crystal & system & functional & remark & result \\
\hline
clean amorphous InGaZnO₄ surface & C atom (bonded to 3 C and Pt) of intact adsorbed Pt(MeCp)Me3, adsorbed at a surface density of 0.86 × 10¹⁴ per cm² & r2SCAN+rVV10 & one small patch, and a learned potential made the glass & minimum bond distance r_min(C–C) 1.41 Å; max. C-C bond distance 1.49 Å; d_C-Pt 2.37 Å; height z (z = 0 at the top heavy atom of the adsorbate-free surface) 0.9 Å \\
amorphous SiO2 with 4.1 OH per nm² & reaction O-H* + RuCp2 → O-Ru(C5H5)* + CpH (RuCp2 = bis(cyclopentadienyl)ruthenium) at a full inhibitor layer of acetic acid (bound by AcOH + OH* → C2H3O2* + H2O; 3.4 per nm²), 1.45 nm² cell, gas at 10 Pa & transition-state theory on r2SCAN+rVV10 & not checked against measurements; an unconfirmed saddle; one patch of a glass that a learned potential made; the separated products may be too high; the slab has a lower form; with estimated vibrations & log10 of the net turnover frequency in s⁻¹ at 150 °C, neglecting competing reactions -31.5; log10 of the net turnover frequency in s⁻¹ at 250 °C, neglecting competing reactions -25.6; log10 of the net turnover frequency in s⁻¹ at 350 °C, neglecting competing reactions -21.6 \\